Computed values

amorphous Fe68Co19Ta13
functional: DFT (r2SCAN)
remark: a learned potential made the glass
mass density ρm: 9.624 g/cm3
average coordination number Z: 12.8
average nearest-neighbor bond length: 2.625 Å
energy of formation from the elements: 0.0922 eV atom⁻¹

non-crystalline Se0.46Ge0.29As0.25
functional: r2SCAN+rVV10
remark: a learned potential made the glass
mass density ρm: 4.506 g/cm3
Young's modulus: 23.6 GPa
average coordination number Z: 2.83
average nearest-neighbor bond length: 2.430 Å
energy of formation from the elements: -0.0978 eV atom⁻¹

amorphous In55Ga25Si20 oxide
functional: r2SCAN+rVV10
remark: a learned potential made the glass
mass density ρm: 5.547 g/cm3
Young's modulus: 101 GPa
mean cationic coordination number ⟨CN⟩: 5.04
average nearest-neighbor bond length: 2.012 Å
energy of formation from the elements: -2.10 eV atom⁻¹

a-Fe0.59P0.25Si0.09Ta0.07
functional: DFT (r2SCAN)
remark: a learned potential made the glass
mass density ρm: 7.580 g/cm3
average coordination number Z: 11.3
average nearest-neighbor bond length: 2.559 Å
energy of formation from the elements: -0.196 eV atom⁻¹

non-crystalline Zr0.44Ti0.36Nb0.2O2.1
functional: r2SCAN+rVV10
remark: a learned potential made the glass
mass density ρm: 4.841 g/cm3
Young's modulus: 116 GPa
mean cationic coordination number ⟨CN⟩: 6.05
average nearest-neighbor bond length: 2.040 Å
energy of formation from the elements: -3.36 eV atom⁻¹

amorphous Zn35Si29Sn22Ga14 oxide
functional: r2SCAN+rVV10
remark: a learned potential made the glass
mass density ρm: 4.736 g/cm3
Young's modulus: 91.9 GPa
mean cationic coordination number ⟨CN⟩: 4.59
average nearest-neighbor bond length: 1.905 Å
energy of formation from the elements: -2.13 eV atom⁻¹

non-crystalline In0.39Sn0.35Zr0.26O1.8
functional: r2SCAN+rVV10
remark: a learned potential made the glass
mass density ρm: 6.407 g/cm3
Young's modulus: 118 GPa
mean cationic coordination number ⟨CN⟩: 5.93
average nearest-neighbor bond length: 2.119 Å
energy of formation from the elements: -2.28 eV atom⁻¹

a-Fe0.62Ni0.21P0.1C0.07
functional: DFT (r2SCAN)
remark: a learned potential made the glass
mass density ρm: 7.477 g/cm3
average coordination number Z: 12.1
average nearest-neighbor bond length: 2.526 Å
energy of formation from the elements: 0.0200 eV atom⁻¹

non-crystalline Se0.5As0.35Ge0.15
functional: r2SCAN+rVV10
remark: a learned potential made the glass
mass density ρm: 4.421 g/cm3
Young's modulus: 19.1 GPa
average coordination number Z: 2.65
average nearest-neighbor bond length: 2.425 Å
energy of formation from the elements: -0.0841 eV atom⁻¹

non-crystalline Al0.54Hf0.26Si0.12Y0.08O1.69
functional: r2SCAN+rVV10
remark: a learned potential made the glass
mass density ρm: 5.257 g/cm3
Young's modulus: 141 GPa
mean cationic coordination number ⟨CN⟩: 5.20
average nearest-neighbor bond length: 1.944 Å
energy of formation from the elements: -3.38 eV atom⁻¹

non-crystalline Sn0.4Al0.33In0.27O1.7
functional: r2SCAN+rVV10
remark: a learned potential made the glass
mass density ρm: 5.846 g/cm3
Young's modulus: 134 GPa
mean cationic coordination number ⟨CN⟩: 5.46
average nearest-neighbor bond length: 2.023 Å
energy of formation from the elements: -2.22 eV atom⁻¹

non-crystalline In0.3Zn0.28Al0.22Mg0.2O1.26
functional: r2SCAN+rVV10
remark: a learned potential made the glass
mass density ρm: 5.042 g/cm3
Young's modulus: 111 GPa
mean cationic coordination number ⟨CN⟩: 4.79
average nearest-neighbor bond length: 2.018 Å
energy of formation from the elements: -2.24 eV atom⁻¹

non-crystalline silicon aluminum zirconium boron oxynitride (Si0.52Al0.29Zr0.1B0.09O1.408N0.268)
functional: r2SCAN+rVV10
remark: a learned potential made the glass
mass density ρm: 2.978 g/cm3
Young's modulus: 104 GPa
mean cationic coordination number ⟨CN⟩: 4.18
average nearest-neighbor bond length: 1.751 Å
energy of formation from the elements: -2.69 eV atom⁻¹

non-crystalline Si0.56La0.25Al0.11Ca0.08O1.74
functional: r2SCAN+rVV10
remark: a learned potential made the glass
mass density ρm: 3.626 g/cm3
Young's modulus: 70.0 GPa
mean cationic coordination number ⟨CN⟩: 4.99
average nearest-neighbor bond length: 2.035 Å
energy of formation from the elements: -3.25 eV atom⁻¹

non-crystalline hafnium aluminum oxynitride (Hf0.89Al0.11O1.748N0.132)
functional: r2SCAN+rVV10
remark: a learned potential made the glass
mass density ρm: 9.109 g/cm3
Young's modulus: 156 GPa
mean cationic coordination number ⟨CN⟩: 6.19
average nearest-neighbor bond length: 2.085 Å
energy of formation from the elements: -3.53 eV atom⁻¹

non-crystalline Hf0.64Al0.18Zr0.18O1.91
functional: r2SCAN+rVV10
remark: a learned potential made the glass
mass density ρm: 7.956 g/cm3
Young's modulus: 161 GPa
mean cationic coordination number ⟨CN⟩: 6.22
average nearest-neighbor bond length: 2.077 Å
energy of formation from the elements: -3.63 eV atom⁻¹

non-crystalline Se0.93Ge0.07
functional: r2SCAN+rVV10
remark: a learned potential made the glass
mass density ρm: 4.181 g/cm3
Young's modulus: 11.9 GPa
average coordination number Z: 2.14
average nearest-neighbor bond length: 2.364 Å
energy of formation from the elements: 0.0288 eV atom⁻¹

non-crystalline silicon aluminum yttrium oxynitride (Si0.81Al0.12Y0.07O0.487N0.945)
functional: r2SCAN+rVV10
remark: a learned potential made the glass
mass density ρm: 3.090 g/cm3
Young's modulus: 184 GPa
mean cationic coordination number ⟨CN⟩: 4.16
average nearest-neighbor bond length: 1.801 Å
energy of formation from the elements: -1.74 eV atom⁻¹

non-crystalline Hf0.44Ta0.33Y0.23O2.05
functional: r2SCAN+rVV10
remark: a learned potential made the glass
mass density ρm: 8.334 g/cm3
Young's modulus: 121 GPa
mean cationic coordination number ⟨CN⟩: 6.51
average nearest-neighbor bond length: 2.130 Å
energy of formation from the elements: -3.54 eV atom⁻¹

non-crystalline Ge0.37S0.25Se0.22As0.16
functional: r2SCAN+rVV10
remark: a learned potential made the glass
mass density ρm: 4.114 g/cm3
Young's modulus: 28.5 GPa
average coordination number Z: 2.90
average nearest-neighbor bond length: 2.383 Å
energy of formation from the elements: -0.132 eV atom⁻¹

non-crystalline Ta0.66Hf0.28La0.06O2.3
functional: r2SCAN+rVV10
remark: a learned potential made the glass
mass density ρm: 8.091 g/cm3
Young's modulus: 107 GPa
mean cationic coordination number ⟨CN⟩: 6.06
average nearest-neighbor bond length: 2.051 Å
energy of formation from the elements: -3.25 eV atom⁻¹

amorphous Fe77B15W8
functional: DFT (r2SCAN)
remark: a learned potential made the glass
mass density ρm: 8.756 g/cm3
average coordination number Z: 12.4
average nearest-neighbor bond length: 2.526 Å
energy of formation from the elements: 0.115 eV atom⁻¹

amorphous Sn42In31Ga27 oxide
functional: r2SCAN+rVV10
remark: a learned potential made the glass
mass density ρm: 6.395 g/cm3
Young's modulus: 124 GPa
mean cationic coordination number ⟨CN⟩: 5.50
average nearest-neighbor bond length: 2.060 Å
energy of formation from the elements: -1.83 eV atom⁻¹

non-crystalline Hf0.3Zn0.27Sn0.25Ga0.18O1.64
functional: r2SCAN+rVV10
remark: a learned potential made the glass
mass density ρm: 7.143 g/cm3
Young's modulus: 128 GPa
mean cationic coordination number ⟨CN⟩: 5.40
average nearest-neighbor bond length: 2.036 Å
energy of formation from the elements: -2.42 eV atom⁻¹